First-principles data

Crystal	Symmetry	Case	Theory	D(E) averaged from about 0.4 eV below to about 0.4 eV above E$_{F}$ [states/eV per atom]
In$_{7}$Sn$_{2}$	No. 162	Si replacing Sn, 1 of 6 replaced	r2SCAN+SOC	0.454